Q: What does r²SCAN+U give for MnTi₂Cl₆ [No. 162]?
A: The net magnetization is 0.00 μ_B/atom.

Q: What does HSEsol give for CsRbPdI₆ [No. 216]?
A: The net magnetization is 0.00 μ_B/atom.

Task: estimate the GGA-PBE result for ScVO₄ [No. 181].
Answer: net magnetization 0.00 μ_B/atom

Task: estimate the PBE+U result for CrMoCl4F2 [P4/m].
Answer: net magnetization 0.00 μ_B/atom

Task: estimate the GGA-PBE result for LiMn₂CuN [No. 123].
Answer: net magnetization 0.00 μ_B/atom

Q: What does GGA-PBE give for BaUO3 [Pnma]?
A: The net magnetization is 0.40 μ_B/atom.

Q: What does r²SCAN give for Fe2VO4 [R3m]?
A: The net magnetization is 0.29 μ_B/atom.
When Fe2VO4 (spinel, Fd-3m) is measured, the saturation moment per atom is 0.109 μB (4.2 K).

Q: What does GGA-PBE give for Na₄Si₂As₂O₃ [No. 150]?
A: The net magnetization is 0.00 μ_B/atom.

Q: What does HSEsol give for Li₃NbSeS₃ [No. 217]?
A: The net magnetization is 0.00 μ_B/atom.

Q: What does HSE06 give for LaTaO₄ [No. 15]?
A: The net magnetization is 0.00 μ_B/atom.

Q: What does r²SCAN+rVV10 give for Cu₂AsS₆ [No. 58]?
A: The net magnetization is 0.00 μ_B/atom.

Q: What does GGA-PBE give for PdGa [No. 221]?
A: The net magnetization is 0.00 μ_B/atom.

Task: estimate the GGA-PBE result for AlHF₂ [No. 46].
Answer: net magnetization 0.00 μ_B/atom

Task: estimate the r²SCAN result for GdOs2CP [Cmcm].
Answer: net magnetization 0.00 μ_B/atom

Task: estimate the r²SCAN+U result for Ba₂YFe₃O₈ [No. 123].
Answer: net magnetization 0.00 μ_B/atom

Task: estimate the r²SCAN result for Ba2CoNpO6 [Fm-3m].
Answer: net magnetization 0.40 μ_B/atom

Task: estimate the GGA-PBE result for CsSbCl₆ [No. 15].
Answer: net magnetization 0.00 μ_B/atom

Task: estimate the r²SCAN result for NiFeO(PO₄) [No. 15].
Answer: net magnetization 0.00 μ_B/atom

Task: estimate the r²SCAN result for Na₂GeO₂Te [No. 4].
Answer: net magnetization 0.00 μ_B/atom

Q: What does rev-vdW-DF2 give for Se₄IBr [No. 1]?
A: The net magnetization is 0.00 μ_B/atom.

Q: What does r²SCAN+U give for MnSeO₃ [No. 162]?
A: The net magnetization is 0.00 μ_B/atom.

Task: estimate the r²SCAN+rVV10 result for Ni₆GaGe [No. 187] (remark: the magnetic order is undecided).
Answer: net magnetization 0.07 μ_B/atom

Q: What does r²SCAN give for Mg₃Cd₃Bi₄ [No. 115]?
A: The net magnetization is 0.00 μ_B/atom.

Q: What does r²SCAN give for Cr₂Be₃Si [No. 194]?
A: The net magnetization is 0.00 μ_B/atom.